Calculated properties

| compound | space group | case | theory | remark | result | expt. |
|---|---|---|---|---|---|---|
| TlGaGeSiO$_{6}$ | No. 88 | - | hybrid DFT (HSE06) | - | theoretical band gap 5.49 eV | - |
| Li$_{2}$Ti$_{4}$O$_{9}$ (10$\bar{1}$2) surface | No. 158 | - | DFT (r2SCAN) | - | surface energy γ 1.11 J/m2 | - |
| HfP$_{2}$O$_{6}$ | No. 4 | - | hybrid DFT (HSE06) | - | theoretical band gap 6.46 eV | - |
| BaSbTe$_{3}$ | No. 19 | temperature: 900, carriers: holes, doping: 19 | AMSET, without screening, in r2SCAN with spin-orbit coupling | - | hole mobility at 900 K (AMSET) 3 cm2/V·s; thermoelectric power from AMSET for 10¹⁹ holes/cm³ at 900 K 431 uV/K; AMSET-calculated p-type power factor maximized over carrier concentration at 900 K 3.6 μW/(cm K²) | - |
| aluminum titanate | No. 15 | - | DFT (r2SCAN) | - | V/N 9.4 Å³/atom | - |
| TlPbCuSiO$_{4}$ | No. 2 | - | hybrid DFT (HSE06) | - | κ$_{L}$ along the highest-κ$_{L}$ direction (BTE, HSE06, 300 K) 0.54 W/(m K) | - |
| Y3CNS | P3m1 | - | hybrid DFT (HSE06) | - | net magnetic moment μ 0.00 μB/atom | - |
| LiHf$_{3}$N$_{4}$ | No. 217 | - | DFT (r2SCAN) | - | net magnetic moment μ 0.00 μB/atom | - |
| vanadium disilicide (310) surface | No. 22 | - | DFT (r2SCAN) | - | surface energy γ 2.15 J/m2 | - |
| Sc$_{4}$MgRu$_{3}$ | No. 229 | - | DFT (r2SCAN) | - | V/N 17.3 Å³/atom | - |
| α-Cs2MoO4 | Pnma | - | r2SCAN+U | - | enthalpy of formation -2.21 eV/atom | formation enthalpy = -1514.6 kJ/mol (rhombic, 298 K) |
| Zn$_{2}$HfTiN$_{4}$ | No. 9 | gap: HSE06, wavelength: 248, period: 100, width: 30, height: 150 | Meep, on PBEsol with the gap of HSE06 | - | wire-grid polarizer extinction ratio at 248 nm 44.6 dB; pass-axis transmittance of the wire grid at 248 nm 37 % | - |
| CaCu2 | P63/mmc | - | DFT (r2SCAN) | - | shear modulus of elasticity 23 GPa; elastic modulus (E) 63 GPa | - |
| Nb$_{3}$C$_{2}$Se | No. 194 | - | DFT-PBEsol | - | shear modulus of elasticity 154 GPa; elastic modulus (E) 382 GPa | - |
| MgP$_{8}$N$_{14}$ | No. 63 | - | hybrid DFT (HSE06) | - | enthalpy of formation -0.52 eV/atom | - |
| Bi8Zr3Ti5O28 | P1 | - | hybrid DFT (HSE06) | - | theoretical direct band gap 4.05 eV; theoretical E$_{g}$ (with SOC) 3.58 eV; crystal density 7.27 g/cc; formation energy with respect to competing phases 24 meV/atom | - |
| InAl$_{4}$N$_{5}$ | No. 4 | temperature: 300, grain: 20 | Boltzmann equation in the hybrid HSE06 | - | average κ$_{L}$ at 300 K (HSE06, BTE) 70.41 W/(m K); lowest principal lattice thermal conductivity (LTC) at 300 K from an HSE06 phonon BTE calculation 64.23 W/(m K); HSE06 Boltzmann-transport lattice thermal conductivity anisotropy (highest/lowest direction) at 300 K 1.25; average fractional linewidth Γ/ω at T = 300 K from the HSE06 phonon BTE 0.30 %; proportion of lattice thermal conductivity due to interband phonon tunnelling at 300 K (Boltzmann transport, HSE06) 0.00 %; orientation-averaged phonon thermal conductivity at 300 K for a crystallite size of 20 nm, calculated with the HSE06 hybrid functional 8.6 W/(m K) | - |
| MgHgSn$_{2}$P$_{4}$ (001) surface | No. 82 | - | r2SCAN+rVV10 | may be polar | surface energy γ 0.87 J/m2 | - |
| Ti$_{2}$TaS$_{6}$ | No. 162 | - | DFT (r2SCAN) | - | shear modulus of elasticity 25 GPa; elastic modulus (E) 59 GPa | - |
| rocksalt chromium monotelluride | - | - | DFT (r2SCAN) | - | largest site-resolved magnetic moment 3.86 Bohr magnetons; magnetic polarization J 0.99 T; absolute spin polarisation at the Fermi level 100 %; energy advantage of parallel spin alignment over the best alternative arrangement 46 meV per magnetic atom | CrTe (NiAs type, P63/mmc): ordered moment = 2.45 μB (for Cr); CrTe (rock salt, Fm-3m): saturation magnetisation = 0.0151 T (along [111], 300 K, approximate, 50 nm film on MgO(111), SQUID magnetometry) |
| digallium pentatelluride | No. 87 | temperature: 300 | HSE06+D3 | - | κ$_{L}$ along the highest-κ$_{L}$ direction (BTE, HSE06, 300 K) 3.80 W/(m K); mean phonon thermal conductivity κ$_{ph}$ at 300 K for isotopically pure material (Boltzmann transport, HSE06) 3.24 W/(m K); 4-phonon scattering normalised by total scattering for heat-transporting modes at 300 K (phonon Boltzmann equation, HSE06 hybrid DFT) 7.6 %; HSE06 BTE mean free path Λ$_{50}$ at 50% thermal conductivity accumulation at 300 K 50.8 nm; κ$_{ph}$(300 K) along a from HSE06 Boltzmann transport calculations 2.88 W/(m K); lattice thermal conductivity κ$_{b}$ at 300 K from HSE06 BTE calculations 2.88 W/(m K) | - |
| Cu$_{2}$Ag$_{2}$Sn | No. 11 | - | r2SCAN+rVV10 | - | shear modulus of elasticity 25 GPa; elastic modulus (E) 71 GPa | - |
| Hf$_{3}$C$_{2}$Te | No. 194 | - | r2SCAN+rVV10 | - | incompressibility 179 GPa | - |
| GeSi3C4 | I-42m | - | DFT (r2SCAN) | - | net magnetic moment μ 0.00 μB/atom | - |
| CeHf$_{7}$O$_{16}$ | No. 3 | - | DFT (r2SCAN) | - | incompressibility 162 GPa | - |
| In$_{6}$GaSnO$_{12}$ | No. 148 | - | DFT (r2SCAN) | - | net magnetic moment μ 0.00 μB/atom | - |
| La2Ni2I | C2 | - | DFT (r2SCAN) | - | V/N 26.3 Å³/atom | - |
| TiTaB2 | Pmmm | (110) surface | DFT (r2SCAN) | - | WF 4.25 eV | - |
| Ti$_{2}$GeSi$_{3}$ | No. 20 | - | DFT (r2SCAN) | - | crystal density 4.84 g/cc; formation energy with respect to competing phases 65 meV/atom; atomization energy per atom 5.02 eV/atom; electronic DOS g(E$_{F}$) 0.36 per eV per atom | - |
| Pt$_{3}$TiO$_{8}$ | No. 26 | temperature: 300, grain: 50 | Boltzmann equation in PET-MAD, on a structure that the potential relaxed and DFT didn't | - | proportion of lattice thermal conductivity due to interband phonon tunnelling at 300 K (Boltzmann transport, machine-learned interatomic potential) 0.77 %; 4-phonon scattering normalised by total scattering for heat-transporting modes at 300 K (phonon Boltzmann equation, MLFF) 3.8 %; phonon MFP at 50% of cumulative κ$_{L}$ at 300 K from the Boltzmann transport equation with an MLIP 129.5 nm; lattice thermal conductivity along the a axis at 300 K from the Boltzmann transport equation with a machine learning interatomic potential 41.18 W/(m K); lattice thermal conductivity along the b axis at 300 K from the Boltzmann transport equation with a machine-learning potential 14.88 W/(m K); c-axis phonon thermal conductivity κ$_{ph}$ at T = 300 K (Boltzmann transport equation, MLFF) 25.99 W/(m K) | - |
| zirconium trisulfide | No. 11 | - | r2SCAN+rVV10 | - | net magnetic moment μ 0.00 μB/atom | - |
| Ti$_{2}$BO | No. 63 | - | DFT (r2SCAN) | - | incompressibility 216 GPa | - |